Simulation summary

formula & space group & functional & result & measured \\
\hline
Sr₂Fe₃O₃Se₂ & Pbam, no. 55 & DFT-r2SCAN & DOS effective mass md* of the conduction band 7.5 m0; electron effective density of states (Nc) at 300 K 5.2e+20 cm⁻³; energy distance to the next-lowest conduction band with the same spin orientation 0.02 eV; mh* 26 m0; hole density-of-states effective mass 14 m0; 300 K effective density of valence-band states NV 1.4e+21 cm⁻³ & - \\
SrPb(CN₂)Cl₂ & Cm, no. 8 & DFT-r2SCAN & calculated band gap 3.47 eV & - \\
DyAgTe₂ & P-42₁m, no. 113 & r2SCAN+rVV10 & electron effective mass m* 0.48 m0 & - \\
Na₈EuSn₆ & P2₁/m, no. 11 & DFT-r2SCAN & magnetic moment per atom 0.00 μB per atom & - \\
Ca(NH2SO3)2·4H2O & C2/c & r2SCAN+rVV10 & in-plane effective electron mass m*e,∥ 0.57 m0; DOS effective mass md* of the conduction band 0.55 m0; electron effective density of states (Nc) at 300 K 1e+19 cm⁻³; energy separation to the next conduction band 1.11 eV; hole density-of-states effective mass 18 m0; 300 K effective density of valence-band states NV 1.9e+21 cm⁻³ & - \\
FeU₂Se₅ & C2/c, no. 15 & DFT-r2SCAN & heat of formation -1.26 eV per atom & - \\
Ti₂MnFe & P4/mmm, no. 123 & DFT-r2SCAN & local magnetic moment on Ti -0.87 μ_B; local magnetic moment on Mn 2.57 μ_B; local magnetic moment on Fe 1.62 μ_B & - \\
calcium monoaluminate & P2₁, no. 4 & DFT-r2SCAN & mean Bader effective charge QB of Ca 1.64 e; mean Bader effective charge QB of Al 2.56 e; mean Bader effective charge QB of O -1.69 e & - \\
10H-SiC & P3m1 & DFT-r2SCAN & electron effective mass in the ab plane 0.35 m0; me* along c 2.8 m0 & SiC (4H, P63mc): electron mass 0.42 m_e (in the basal plane, axially averaged analysis, ODCR), electron mass 0.33 m_e (along c, 300 K) \\
Sc3RhO & Cmcm & DFT-r2SCAN & compression modulus 125 GPa & - \\
HfNbFe₂ & P4/mmm, no. 123 & DFT-r2SCAN & nearest-neighbour Nb–Fe distance 2.65 angstrom; nearest-neighbour Hf–Fe distance 2.74 angstrom & - \\
Ba₂Ag₂Sn & C2/c, no. 15 & DFT-r2SCAN & ε′(633 nm) -1.9; imaginary part of the dielectric function at 633 nm 16 & - \\
Ti₁₀Ge₃Si₃ & P-62m, no. 189 & DFT-r2SCAN & mean atomic volume 15.7 Å^3/atom & - \\
BaHg3Sb & I4mm & r2SCAN+rVV10 & imaginary part of the dielectric constant due to interband transitions at 0.5 eV 5.7; imaginary part of the dielectric constant due to interband transitions at 0.75 eV 12; imaginary part of the dielectric constant due to interband transitions at 1 eV 39; imaginary part of the dielectric constant due to interband transitions at 1.25 eV 26; imaginary part of the dielectric constant due to interband transitions at 1.5 eV 19; imaginary part of the dielectric constant due to interband transitions at 2 eV 22 & - \\
CaCo2O2(PO4)2 & Fddd & r2SCAN+U & modulus of the cobalt nuclear quadrupole coupling e²Qq/h 131 MHz; highest NQR transition frequency for Co 25.9 MHz; electric field gradient Vzz at P 1.77 ×10²¹ V/m²; EFG asymmetry parameter η at the P site 0.52 & - \\
Ba6Y2W3O18 & R-3m & DFT-r2SCAN & electron effective mass m* 1.80 m0 & - \\